Simulation summary

Mo6ZrFe2Cs2O24 [P-1] by r²SCAN+U => density 3.89 g/cm³, energy above competing phases -3 meV/atom
Cu6MnTaTe8 [F-43m] by r2SCAN meta-GGA => density 6.53 g/cm³, energy above competing phases 23 meV/atom, cohesive energy 3.54 eV/atom
Mg3Si9B36C [R3m] by r2SCAN meta-GGA => density 2.41 g/cm³, cohesive energy 5.75 eV/atom
MnSr2S3 [Pnma] by r²SCAN+rVV10 => density 3.81 g/cm³, energy above competing phases 12 meV/atom, cohesive energy 4.78 eV/atom
Sn3BaS4 [Pm] by r2SCAN meta-GGA => density 4.77 g/cm³, energy above competing phases 43 meV/atom, cohesive energy 3.91 eV/atom
Cu3Zr4 [I4/mmm] by r2SCAN meta-GGA => density 7.25 g/cm³, energy above competing phases 30 meV/atom, cohesive energy 5.04 eV/atom, states at Fermi level 0.65 per eV per atom
Ti3CAs [Cmcm] by r2SCAN meta-GGA => density 5.59 g/cm³, energy above competing phases -44 meV/atom, cohesive energy 5.94 eV/atom, states at Fermi level 0.46 per eV per atom
Ba2As [R-3m] by r²SCAN+rVV10 => density 3.84 g/cm³, energy above competing phases 60 meV/atom, cohesive energy 3.59 eV/atom, states at Fermi level 0.259 per eV per atom
Zr5Sc2O13 [R3] by r2SCAN meta-GGA => density 5.45 g/cm³, energy above competing phases 38 meV/atom, cohesive energy 7.40 eV/atom; vs experiment: Zr5Sc2O13 (R-3): density = 5420 kg/m³
LiKTe [P4/nmm] by rev-vdW-DF2 => density 3.26 g/cm³, energy above competing phases -61 meV/atom
tetragonal Cu2BaS2 by r2SCAN meta-GGA => density 5.71 g/cm³, energy above competing phases 19 meV/atom, cohesive energy 4.26 eV/atom
Zr3CaO [Cmcm] by r2SCAN meta-GGA => density 5.26 g/cm³, energy above competing phases 331 meV/atom, cohesive energy 5.36 eV/atom, states at Fermi level 0.57 per eV per atom
tetragonal WBaO4 by r²SCAN+rVV10 => density 6.44 g/cm³, energy above competing phases -64 meV/atom, cohesive energy 6.55 eV/atom; vs experiment: density = 6.35 g/cm³ (tetragonal)
Cu2SiTe3 [Cc] by r²SCAN+rVV10 => density 5.82 g/cm³, energy above competing phases 21 meV/atom, cohesive energy 3.52 eV/atom; vs experiment: Cu2SiTe3 (cubic): density = 5.47 g/cm³ (possibly tetragonal)
BeCu2SiS4 [I-42m] by r2SCAN meta-GGA => density 3.66 g/cm³, energy above competing phases 35 meV/atom, cohesive energy 4.21 eV/atom
Mo5SiB2 (T2) by r2SCAN meta-GGA => density 8.74 g/cm³, energy above competing phases 3 meV/atom, cohesive energy 6.07 eV/atom, states at Fermi level 0.57 per eV per atom; vs experiment: density = 8.8 g/cm³ (T2, tetragonal D8)
AlNi4Si3 [Pm] by r2SCAN meta-GGA => density 5.92 g/cm³, energy above competing phases 49 meV/atom, cohesive energy 5.01 eV/atom, states at Fermi level 0.23 per eV per atom
AlZnSr2 [Amm2] by r²SCAN+rVV10 => density 3.48 g/cm³, energy above competing phases 34 meV/atom, cohesive energy 2.52 eV/atom, states at Fermi level 0.73 per eV per atom
SnInSc [Cmcm] by r²SCAN+rVV10 => density 6.74 g/cm³, energy above competing phases 12 meV/atom, cohesive energy 3.95 eV/atom, states at Fermi level 0.54 per eV per atom
La2SbI2 [P-3m1] by rev-vdW-DF2 => density 5.58 g/cm³, energy above competing phases -26 meV/atom, states at Fermi level 0.40 per eV per atom
Fe3GaC [Pm-3m] by OFR2 => density 7.78 g/cm³, states at Fermi level 0.60 per eV per atom
Bi2Y3Te [Immm] by r²SCAN+rVV10 => density 7.39 g/cm³, energy above competing phases 0 meV/atom, cohesive energy 4.74 eV/atom, states at Fermi level 0.32 per eV per atom
TlPt3As [P4mm] by r2SCAN meta-GGA => density 15.18 g/cm³, energy above competing phases -33 meV/atom, cohesive energy 4.69 eV/atom, states at Fermi level 0.18 per eV per atom
Tl2Pd3Sr [P6/mmm] by r2SCAN meta-GGA => density 10.30 g/cm³, energy above competing phases 23 meV/atom, cohesive energy 3.50 eV/atom, states at Fermi level 0.24 per eV per atom